FeAl₆Ge₂ (space group P31m, no. 157), Pb_{Ge}, on 1 of 12 sublattice sites
functional: r2SCAN+SOC
remark: doubtful: the cells may differ in a second way, such as a distortion that only some of them made, so their differences needn't come from the stated change
DOS near E_F (about ±0.4 eV): 0.252 states/eV per atom